DFT results

Task: estimate the r2SCAN result for Pd$_2$PtCu (space group Cmcm).
Answer: average net Bader charge per Pd atom -0.04 e, average net Bader charge per Pt atom -0.23 e and average net Bader charge per Cu atom 0.31 e

Task: estimate the HSE06 result for BaSrSb$_4$ (space group Pm).
Answer: bandgap calculated with spin–orbit coupling (SOC) 0.00 eV

Q: What does r2SCAN+rVV10 give for TlSr$_2$YCl$_8$ (space group P2/m)?
A: The ΔE$_{hull}$ is 84 meV/atom, the E$_{coh}$ is 4.26 eV per atom, the volumetric mass density is 3.30 g/cm3 and the energy of formation including the spin-orbit interaction is -2.490 eV per atom.

Q: What does r2SCAN give for Sc$_4$Sb$_3$As (space group Cmmm)?
A: The electronic density of states at the Fermi level N(E$_F$) is 0.14 per eV per atom.

Task: estimate the r2SCAN+U result for Ra$_4$Mo$_3$O$_{10}$ (space group Immm).
Answer: formation enthalpy -2.55 eV per atom

Task: estimate the r2SCAN+U result for Cr$_2$WF$_8$ (space group P$\bar{1}$).
Answer: d ln M/d ln V 0.05 and bulk modulus −V(∂P/∂V) 55.9 GPa

Task: estimate the r2SCAN+U result for NiSbAsO$_6$ (space group P$\bar{3}$1c).
Answer: stiffness matrix element C$_{11}$ 359 GPa, stiffness matrix element C$_{12}$ 161 GPa, stiffness matrix element C$_{13}$ 76.6 GPa, stiffness matrix element C$_{33}$ 199 GPa, stiffness matrix element C$_{44}$ 65.0 GPa and stiffness matrix element C$_{15}$ -6.1 GPa

Q: What does r2SCAN give for Sc$_2$Ir$_2$Ga (space group Immm)?
A: The density of states at the Fermi energy including spin-orbit interaction is 0.43 per eV per atom.

Task: estimate the r2SCAN+rVV10 shifted to the HSE06 gap result for RbKSe$_5$ (space group Cm).
Answer: calculated absorption onset relative to the band gap 0.35 eV, photon energy at which the direct absorption coefficient reaches 10 μm⁻¹ 2.00 eV, direct optical absorption coefficient α at λ = 589 nm 15 per μm and limiting efficiency of a 0.5-micrometre-thick solar cell based on the direct absorption spectrum 20.2 %

Q: What does r2SCAN give for La$_2$Pt$_4$GaGe$_3$ (space group P$\bar{4}$m2)?
A: The optical absorption per unit volume of a small spherical particle in water between 400 and 700 nm is 22 μm²/μm³ and the optical absorption per unit volume of a small spherical particle in water between 700 and 1350 nm is 6.6 μm²/μm³.

Q: What does r2SCAN give for CaNi$_6$B$_4$ (space group P$\bar{3}$m1)?
A: The optical absorption per unit volume of a small spherical particle in water between 400 and 700 nm is 20 μm²/μm³ and the optical absorption per unit volume of a small spherical particle in water between 700 and 1350 nm is 7.0 μm²/μm³.

Task: estimate the r2SCAN result for NbNiRhZn (space group I$\bar{4}$m2).
Answer: reflectance at 450 nm 54 %, reflectance at 550 nm 59 %, reflectance at 633 nm 56 % and reflectance at 650 nm 57 %